Calculations on ordered InAs0.2Sb0.8 (space group R-3m) with vdW-DF2 yield a density of states within about 0.2 eV of the Fermi energy of 0.660 states/eV per atom. With HSE03, we obtain for cubic barium disilicide (at 1.5 gigapascals) a theoretical electronic band gap of 0.24 eV. When BaSi2 (phase not stated) at ambient pressure is measured, the band gap is 1.3 eV (approximate value). Calculations on ordered Si0.5Sn0.5 (space group P63mc) (under biaxial strain of +3% in the (0001) plane) with PET-OMAD-S (machine-learned potential) yield a lowest zone-center optical phonon frequency (negative if imaginary) of 49.71 cm⁻¹. With hybrid DFT (HSE06), we obtain for PbIrBaO6 (space group P312) a net spin moment of 0.33 μ_B/atom.